DFT results

SrLaCoO4 (Cmcm) by r2SCAN+U → mean on site force constant (Sr) 146 N/m, mean on site force constant (La) 190 N/m, mean on site force constant (Co) 412 N/m, mean on site force constant (O) 163 N/m
WLaSrBaO6 (P-1, No. 2) by r2SCAN+U → mean on site force constant (Ba) 101 N/m, mean on site force constant (Sr) 83 N/m, mean on site force constant (La) 215 N/m, mean on site force constant (W) 487 N/m, mean on site force constant (O) 151 N/m
FePO4·H2O (C2/c, No. 15) by r2SCAN+U → mean on site force constant (Fe) 273 N/m, mean on site force constant (H) 208 N/m, mean on site force constant (P) 983 N/m, mean on site force constant (O) 379 N/m
V7S8 (P-1, No. 2) by DFT-r2SCAN → mean on site force constant (V) 143 N/m, mean on site force constant (S) 157 N/m
TaRb3S4 (Pnma, No. 62) by r2SCAN+rVV10 → mean on site force constant (Rb) 30 N/m, mean on site force constant (Ta) 462 N/m, mean on site force constant (S) 127 N/m
SnTeSe4 (C2/m, No. 12) by r2SCAN+rVV10 → mean on site force constant (Sn) 134 N/m, mean on site force constant (Te) 122 N/m, mean on site force constant (Se) 86 N/m
GaPd2Hf2Sb (I-42d, No. 122) by DFT-r2SCAN → mean on site force constant (Hf) 175 N/m, mean on site force constant (Pd) 169 N/m, mean on site force constant (Ga) 108 N/m, mean on site force constant (Sb) 172 N/m
GaFe2AgTe4 (I-42m, No. 121) by r2SCAN+rVV10 → mean on site force constant (Ag) 60 N/m, mean on site force constant (Fe) 104 N/m, mean on site force constant (Ga) 124 N/m, mean on site force constant (Te) 119 N/m
Ba2ZnN2 (I4/mmm) by DFT-r2SCAN → mean on site force constant (Ba) 78 N/m, mean on site force constant (Zn) 228 N/m, mean on site force constant (N) 134 N/m
gamma-Sn3N4 by DFT-r2SCAN → mean on site force constant (Sn) 320 N/m, mean on site force constant (N) 244 N/m
orthopyroxene ZnSiO3 by DFT-r2SCAN → mean on site force constant (Zn) 172 N/m, mean on site force constant (Si) 733 N/m, mean on site force constant (O) 331 N/m
AlAuS2 (P6_3/mmc, No. 194) by DFT-r2SCAN → mean on site force constant (Au) 116 N/m, mean on site force constant (Al) 153 N/m, mean on site force constant (S) 191 N/m